O-substituted GaAs (F-43m, 3.7% O occupancy on the As site, 8.1×10²⁰ cm⁻³), periodically repeated neutral dopants, lattice constants fixed at the undoped r2SCAN values, no SOC by r2SCAN meta-GGA (remark: not checked against measurements; its carriers are neither clearly free nor bound) -> computed average position of the impurity-derived gap band with respect to the valence band top 0.74 eV, computed lower edge of the in-gap impurity band relative to the VBM 0.00 eV, computed E$_{max}$(in-gap impurity band) − E$_v$ 1.20 eV, filling fraction of the dopant-induced band in the gap 50 %, O-projected weight of the in-gap impurity band 9 %, proportion of the impurity-induced gap states on the oxygen atom's nearest neighbours 37 %